Q: What does DFT (r2SCAN) give for a Li interstitial in α-Ge (experimental lattice constant, charge state +1, T$_d$ symmetry)?
A: The mean distance from Li to 4 Ge neighbours (for the defect's Li, 64-site cell, one k-point) is 2.532 Å and the net spin moment is 0 μB.